First-principles data

We ran r2SCAN on O-vacancy defect in an a-In-W-O film composition of In:W = 14:1 (atomic) (mean over sites) (remark: a learned potential made the glass; not checked against measurements) and found that its smallest single-jump barrier for the vacancy to move, charge +2 is 0.59 eV.
We ran PBEsol on the band of the antisymmetric C-H stretch of CH3 bonded to Si (the higher in wavenumber of 2 such; one mode per cell) at the reacting site after the step SiMe3(NMe2) → SiMe3* + NMe2* on bare La2O3(0001) in its hexagonal phase (1.2 nm² cell) (remark: not checked against measurements; the product may have lower forms) and found that its IIR per cell (E ⊥ surface) is 0.0 km/mol.